Simulation summary

Within r²SCAN-D4//PBE0-D3(BJ), the gas-phase reaction MoCl5(NiPr2) → MoCl5 + NiPr2 (remark: not checked against measurements; the program warned about an electronic state) is found to have a BDE_298 of 118.7 kJ mol⁻¹.

An O atom (bonded to 3 In at 2.00 to 2.10 Å) in amorphous InGaZnO4 of low density (5.53 g/cm³) (defect-free, quenched sample 3) was studied in r²SCAN with semicore states (remark: such values missed their lab check; a learned potential made the glass), where its electric quadrupole coupling constant C_Q of the O-17 nucleus equals 6.14 MHz.

Within r²SCAN on r²SCAN+rVV10 geometries, a freestanding (011)-oriented ZrO2 thin film 3 cation layers thick, cut from the ferroelectric orthorhombic Pca2_1 phase (uncapped clean surfaces, c-axis polar, sides named for the polarization inherited from the bulk on cutting) (remark: not checked against measurements) is found to have an energy of the parent bulk crystal relative to the bulk monoclinic (P21/c) phase of 50.0 meV per cation.

An In atom (bonded to 6 O; 3.86 Å from the defect) at an O vacancy holding one H (charge +1; as H on metal; the missing O was bonded to 3 In; nearest metals In at 2.1 Å, In at 2.1 Å, In at 2.6 Å, In at 3.3 Å and Zn at 3.5 Å) in amorphous oxide with a metal composition of In:Ga:Zn = 2:1:2 was studied in DFT (r2SCAN) (remark: such values missed their lab check, which had only other elements; a learned potential made the glass), where its quadrupole coupling constant C_Q of ¹¹⁵In equals -299 MHz and its quadrupolar asymmetry parameter ηQ equals 0.70.

Br substituting for one Si atom in the top layer of the Ni/Si-terminated NiSi(111) surface (axes chosen so that b < a < c) was studied in rev-vdW-DF2 (remark: metastable, as the impurity lies lower away from the site), where its Br height above the topmost atoms of the clean surface equals 0.61 Å, its off-centre displacement of the bromine atom equals 0.67 Å, its shortest d(Br–Ni) equals 2.46 Å, its Br Bader charge equals -0.36 e and its maximum host-atom displacement equals 0.16 Å.

Within DFT (r2SCAN), a Ga atom (bonded to 4 O; 3.35 Å from the defect) at interstitial H (charge -1; as a hydroxyl; nearest metals Ga at 2.4 Å, Zn at 2.5 Å, Zn at 2.5 Å, Zn at 2.6 Å and Zn at 3.0 Å) in amorphous Ga-Zn mixed oxide with a molar Ga-to-Zn ratio of 1:2 (remark: not checked against measurements; a learned potential made the glass; it may ionize in a larger cell; metals trap two of the electrons, and in HSE06 such forms are almost never as stable as charge +1; without the cell's charged background, about 0.2 eV higher per unit of positive charge; with the core hole its sign may differ) is found to have an initial-state Ga 1s core-level binding energy shift relative to the Ga average in the defect-free film of -0.07 eV and an initial-state Ga 1s core-level shift (CLS) from the same atom's binding energy in the pristine structure of -0.13 eV.

Within RPBE//rev-vdW-DF2, RuO(OH) on Ru(10-15) (remark: the same calculation in rev-vdW-DF2 missed its lab check) is found to have a formation energy, ΔE_form, using solid Ru, H2O gas and H2 gas as references of -0.17 eV.

Within harmonic transition-state theory on r²SCAN+rVV10//rev-vdW-DF2, the surface reaction MoCl4_ads → MoCl3_ads + Cl_ads on Mo(110) with 5.3 × 10¹⁴ cm⁻² of preadsorbed Cl (1.12 nm² surface supercell) (remark: the same calculation in rev-vdW-DF2 missed its lab check on clean surfaces' barriers; the layer rearranges into a higher form than its reference, and a lower one may exist; it may split as it lands; may be too fast, as any rise to the separated fragments isn't counted; further bonds break past the saddle) is found to have a log₁₀ of the forward rate constant kf (s⁻¹) at 200 °C of 3.5, a log₁₀ of the forward rate constant kf (s⁻¹) at 300 °C of 5.2 and a log₁₀ of the forward rate constant kf (s⁻¹) at 400 °C of 6.3.

hydroxylated monoclinic HfO2(001) with a bridging OH coverage of 7.6 per nm², in which 5.7 OH per nm² have been replaced by Cl (surface unit cell of 1.05 nm²) was studied in r²SCAN+rVV10, where its avg. Bader partial charge prior to modification, surface Hf binding 1 added Cl equals 2.71 e, its q_Hf from Bader analysis, averaged over surface Hf with 1 bonded added Cl, after modification equals 2.67 e, its initial mean bond distance to back-bonded O neighbours, intact bonds, for surface Hf that takes up 1 added Cl equals 2.142 Å and its average length of the unbroken Hf–O back bonds after surface modification, for surface Hf atoms with 1 added Cl attached equals 2.106 Å.

MoSi2-type Ti2Zn (structure optimized with r2SCAN) was studied in DFT-PBEsol, where its ρ₀λ product along a (constant mean free path approximation) equals 9.59 ×10⁻¹⁶ Ω m², its ρ₀λ product along c (constant mean free path approximation) equals 12.8 ×10⁻¹⁶ Ω m² and its ρλ (constant λ, from direction-averaged σ) equals 10.5 ×10⁻¹⁶ Ω m².

the gas-phase reaction Pt(MeCp)Me3 + SiH4 → Pt(MeCp)HMe2 + SiH3Me was studied in CCSD(T)//PBE0-D3(BJ) (remark: not checked against measurements; oxidative addition wasn't searched), where its enthalpy of activation, ΔH‡, at T = 298 K for a single step, with separated reactants as the zero of enthalpy equals 173.2 kJ mol⁻¹.

The etch step (*O)2SiF2 + H2O(g) → (*O)SiF2(OH) + *OH (H2O breaking the Si-O back bond; once the site has reacted with 1 HF) on α-cristobalite SiO2(101) with 4.9 single silanols per nm² (1.63 nm² cell) was studied in RPBE//r²SCAN+rVV10 (remark: not checked against measurements), where its E_ads of the reactant prior to reaction (more negative = stronger binding) equals -0.36 eV, its energy of the product relative to the separated reactants equals 0.30 eV and its minimum ΔE_rxn over the sites sampled (separated reactants → product) equals -0.04 eV.